Simulation summary

Calculations on niobium iron antimonide [P6_3mc] with TM yield an atomic volume of 16.5 Å3/atom.

Calculations on AsAl3N3Sb [Cm] with MACE-MPA-0 (machine-learned potential) yield a compression modulus of 41 GPa.

With SevenNet-l3i5 (machine-learned potential), we obtain for Sr2Ti2O5 [P4/mmm] a G_Hill of 64.44 GPa, a Hill-averaged Young's modulus of 163.1 GPa, an elastic tensor component C11 of 265.8 GPa, an elastic tensor component C12 of 126.2 GPa, an elastic tensor component C13 of 59.23 GPa and an elastic tensor component C33 of 126.9 GPa.

Calculations on Ga2F3 [C2/m] (at 8 GPa) with DFT-HSE06 yield a unit-cell parameter a of 13.56 Å, a unit-cell edge length b of 3.920 Å, a lattice parameter c of 5.064 Å, a volumetric mass density of 5.033 g/cm3, a nearest-neighbor distance averaged over all atoms of 2.010 Å and a shortest F–neighbor distance in the first coordination shell of 1.920 Å.

With DFT-PBEsol, we obtain for Ta5AlC2 [P-6m2] a near-Fermi-level density of states (DOS, window half-width ≈ 0.2 eV) of 0.555 states/eV per atom.

Calculations on cubic potassium manganese trichloride (-3% biaxial strain in the (111) plane) with PBEsol+U yield an atomic volume of 24.4 Å3/atom.

Calculations on C12H4N2Se2 [P-1] with rVV10 yield an atomic volume of 12.7 Å3/atom.

Calculations on Ag2Cd2InGa [Pm] (+3.6% biaxial strain in the (001) plane, other dimensions held) with PET-OMAD-S (machine-learned potential) yield a strain energy per atom of 18.43 meV/atom and a mean in-plane stress σ∥ (positive = tensile) of 3.811 GPa.

With DFT-HSE06, we obtain for CoMn2NbO6 [P1] an atomic volume of 11.1 Å3/atom.

With vdW-DF3-opt2, we obtain for Au8Ag [I4/mmm] a near-Fermi-level density of states (DOS, window half-width ≈ 0.2 eV) of 0.267 states/eV per atom.

Calculations on NbV2S2Se4 [P3m1] (spins ferromagnetic) with HLE17 (remark: doubtful) yield a magnetic moment of 0.12 μ_B/atom.

Calculations on Ta3W2Mo3 [Imm2] (+1% biaxial strain in the (010) plane, other dimensions held) with DFT-r2SCAN yield a nearest-neighbor distance averaged over all atoms of 2.756 Å, a shortest W–neighbor distance in the first coordination shell of 2.712 Å and a longest W bond length in the first coordination shell of 3.234 Å.

Calculations on Sr2Ni2CP2 [C2/m] with DFT-PBEsol yield a near-Fermi-level density of states (DOS, window half-width ≈ 0.2 eV) of 0.460 states/eV per atom.

With DFT-PBEsol, we obtain for FeSnPb [Ima2] an atomic volume of 19.7 Å3/atom.

Calculations on MoAgPt [Cmmm] with DFT-r2SCAN yield a formation energy of 0.10 eV per atom.

With HSE06+D3(BJ), we obtain for Na2PdBr6 [R-3] a computed smallest direct gap of 2.063 eV and a mh* (harmonic average over directions) of 0.720 m₀.

With N12, we obtain for PtN2 [Pa-3] a computed smallest direct gap of 1.707 eV.

Calculations on tin monophosphide [P-3m1] with rev-vdW-DF2 yield a volumetric mass density of 4.889 g/cm3, a nearest-neighbor distance averaged over all atoms of 2.586 Å, a unit-cell parameter a of 4.014 Å, a lattice parameter c of 7.285 Å and a mean distance d_avg of the 4 nearest atoms from the Sn site of 2.660 Å. In experiments on it, a = 4.392, c = 6.04 Å (hexagonal). In experiments on SnP (GeP type, tetragonal, I4mm), the density is 5.68 g/cm³ (high-pressure phase quenched to ambient, powder X-ray diffraction).

Calculations on LaPb2TaO6 [I4/m] with MACE-MPA-0 (machine-learned potential) yield a min. optical phonon freq. at Γ (imag. as negative) of -118.8 cm-1.

With PET-OMat-S (machine-learned potential), we obtain for ZrScTi2Ni8In4 [I4/mmm] a min. optical phonon freq. at Γ (imag. as negative) of 47.69 cm-1.

Calculations on Rb3NbCO8 [Cm] with DFT-HSE06 yield a computed smallest direct gap of 5.656 eV.

Calculations on Cu3AgSn5 [I-4m2] with PET-OMAD-S (machine-learned potential) (remark: without LO-TO splitting) yield a top zone-centre optical mode of 183 cm-1.

With PBEsol+D3(BJ), we obtain for Ba2CaS3 [P-3m1] a computed band gap Eg of 1.91 eV.

With DFT-r2SCAN, we obtain for Al3B3Sb4As2 [P3m1] (-2.4% biaxial strain in the (0001) plane) an out-of-plane strain ε⊥ for the (0001) orientation of 1.075 %.